Computed values

When the (010) surface of Li2VMoO4 [C2/m] (5.5 Å film) is calculated with PBEsol, the density of states within about 0.2 eV of the Fermi energy is 0.283 states/eV per atom.